Crystal & Space group & System & Theory & Remark & Result & observed \\
\hline
Ga2GeTe & I-42d & B atom occupying a Ge lattice site & HSE06 hybrid DFT & - & E(-/0) - E_VBM 0.01 eV; E_CBM - E(-/0) 1.12 eV & - \\
NbPd6Au & P4/mmm & (001) surface, ending in 2 Pd over NbPd & r2SCAN meta-GGA & - & workfunction 4.51 eV & - \\
Ca3La2Si4(100) surface & P2_1/c & terminated by Si over La & r2SCAN meta-GGA & - & γ_surf 1.21 J m⁻² & - \\
Al3Ba3P5(0001) surface & R-3c & terminated by 3 Ba over 3 P, from the bulk band edges & HSE06 hybrid DFT & - & E_vac − E_VBM 3.82 eV & - \\
Al3GaN4(110) surface & Pmn2_1 & terminated by GaN over AlN & r2SCAN meta-GGA & - & γ_surf 2.35 J m⁻² & - \\
MoN2Zr & Pnma & - & r2SCAN meta-GGA & - & ΔHf -1.28 eV/atom & - \\
Sc2Se2S & C2/m & N on Se's site & HSE06 hybrid DFT & - & E(-/0) - E_VBM 0.01 eV; E_CBM - E(-/0) 1.52 eV & - \\
GdP5(100) surface & P2_1/m & terminated by half a plane of Gd over 3 P, 2 P, 2 P, 3 P, 2 Gd and 3 P, from the bulk band edges & HSE06 hybrid DFT & - & E_vac − E_VBM 4.55 eV & - \\
AsBeCsO4(010) surface & Pna2_1 & terminated by O over Cs, O and Be & r2SCAN meta-GGA & - & γ_surf 0.43 J m⁻² & - \\
InSSb & C2/m & vacancy on the S sublattice, at the defect's most favorable μ limit & r2SCAN+rVV10 with HSE06 band edges & - & E_form (EF at midgap) 1.55 eV & - \\
Ca2InPd3(10-11) surface & R-3m & terminated by Pd over Ca & r2SCAN meta-GGA & - & workfunction 3.18 eV & - \\
beta-N4Si3 & - & Zr atom occupying a Si lattice site & HSE06 hybrid DFT & shallow levels aren't counted & most positive stable charge state 0 e & - \\
O3RuSr & R-3c & dilute Si solute & r2SCAN meta-GGA & it replaces Ru & enthalpy of dissolution per solute atom at saturation 1.81 eV; volume change -11.1 Å³ per solute atom & - \\
hexagonal La2O3 & P-3m1 & N atom occupying an O lattice site next to a vacancy on the La sublattice & PBE0 & N_O(+4) may not be converged & binding energy (positive means attraction) for N(O)^{4+} + V(La)^{3-} -> (N(O)-V(La))^{+} 3.52 eV & - \\
CoFe7 & Im-3m & neutral vacancy on the Fe sublattice, 6b position, fractional coordinates (0, 0.5, 0.5), iron-rich conditions & r2SCAN meta-GGA & - & energy of formation 1.86 eV & - \\
zircon-type O4SiZr & - & interstitial Ni diffusion, q = 0 & RPA+ on r2SCAN's orbitals & this method missed its lab check & activation energy for migration along [0 0 1] 0.03 eV & - \\
Ru & - & migration of the Cu(Ru)–V(Ru) pair & r2SCAN meta-GGA & - & migration barrier for 3D percolation 2.10 eV; highest transition-state energy among solute hops 1.29 eV; diffusivity activation energy EA 4.75 eV; energy required to form a vacancy 2.89 eV; solute-vacancy binding energy (positive = attractive) 0.24 eV & - \\
HfS2(0001) surface & R-3m & terminated by S over Hf, S and S & r2SCAN+rVV10 & - & γ_surf 0.16 J m⁻² & - \\
Au & - & neutral vacancy, in the gold-rich limit & r2SCAN meta-GGA & - & energy of formation 0.46 eV & Au (Fm-3m): vacancy formation energy 94.5 kJ/mol \\
tetragonal Ruddlesden–Popper La4Ni3O10 & - & - & r2SCAN+U & - & magnetization 0.23 T; spin polarization at the Fermi level 100 % & - \\
Ba2GdMoO6(010) surface & C2/m & terminated by O over 2 Ba, from the bulk band edges & r2SCAN+U & - & electron affinity (EA) 1.58 eV & - \\
BiNiO6Te(0001) surface & P-31c & terminated by half a plane of Bi over 3 O & r2SCAN meta-GGA & - & local magnetic moment of the topmost Ni atoms 0.88 Bohr magnetons & - \\
As3GeSi2 & C2/m & - & HSE06 hybrid DFT & - & theoretical monolayer bandgap Eg 2.30 eV & - \\
Gd2V2O7 & C2 & (001) surface, ending in V over O, from the bulk band edges & HSE06 hybrid DFT & - & electron affinity (EA) 2.65 eV & - \\
Ba5Nb2O10(110) surface & Cmc2_1 & terminated by half a plane of Ba4O2 over O & r2SCAN meta-GGA & - & theoretical surface gap 2.87 eV & - \\
Ba3Si4P6 & P21/m & P vacancy, site 4f at 0.29 0.0 0.18, in the growth that favours it most & r2SCAN with HSE06 band edges & - & formation energy at the VBM for charge state +3 0.67 eV; formation energy at the VBM for charge state +2 0.74 eV; formation energy at the VBM for charge state +1 0.63 eV; formation energy at the VBM for charge state 0 1.71 eV & - \\
BiMnVO5 & P-1 & (010) surface, ending in O over V & r2SCAN+U & - & γ_surf 0.65 J m⁻² & - \\
AlPPt5(101) surface & P4/mmm & terminated by half a plane of Pt over Pt and Pt & r2SCAN meta-GGA & - & direction-averaged surface stress (tensile positive) 1.4 N/m & - \\
LiO4Re(010) surface & P-1 & terminated by O over LiReO (out of Li2ReO2), half a plane of O and LiO4, from the bulk band edges & r2SCAN meta-GGA & - & electron affinity (EA) 3.72 eV & - \\
apatite-type Ba10O24P6S(0001) surface & - & terminated by Ba over 3 O & r2SCAN meta-GGA & - & displacement of surface barium atoms away from the middle of the slab -0.15 Å & - \\
O4RhSr2 & I4_1/acd & dilute Co solute & r2SCAN meta-GGA & it replaces Rh; with a chemical potential of -1.2 eV for the replaced atom & impurity solution energy relative to its pure element -1.60 eV & - \\
O7Tl4V2(0001) surface & P-3m1 & terminated by Tl over 3 O & r2SCAN meta-GGA & - & γ_surf 0.21 J m⁻² & - \\